Calculated properties

| crystal | space group | case | method | energy of formation [eV] |
|---|---|---|---|---|
| MnGeCl4 | C2/m | neutral Mn vacancy, 36-atom cell, from the pure elements | r²SCAN+rVV10 | 3.58 |